Q: What does HSE06, of the electrons alone, at long wavelengths give for SbPO4 in P2_1/m?
A: The birefringence is 0.176 and the refractive index is 1.769.

Q: What does r²SCAN, of the electrons alone, at long wavelengths give for LiClO2 in P4_2/ncm?
A: The birefringence is 0.049 and the refractive index is 1.606.